Computed values

Formula; Space group; Case; Method; Remark; Top optical phonon [cm⁻¹]
Ta4NiIr7; C2/m; +2% biaxial strain in the (001) plane; hybrid DFT (HSE06); without LO-TO splitting; 204